Computed values

compound, symmetry, method, remark, net magnetic moment [μB per atom]
MgPtBi, "F-43m, cubic", DFT-LDA, -, 0.00
ordered Ba0.5Ca0.5Hg2, "P6/mmm, hexagonal", r2SCAN meta-GGA, -, 0.00
Ca3AuN, "R-3c, rhombohedral", r2SCAN meta-GGA, -, 0.00
HgTaS2, "P-6m2, hexagonal", r2SCAN+rVV10, -, 0.00
TiV5Si2, P-4m2, r2SCAN meta-GGA, the magnetic order is undecided, 0.27
CrRu(BO3)2, "R-3, rhombohedral", r2SCAN+U, -, 0.20
Y2InGa3O9, "P6_3cm, hexagonal", r2SCAN meta-GGA, -, 0.00
CoTaRe2O5, "Pm, monoclinic", r2SCAN+U, -, 0.00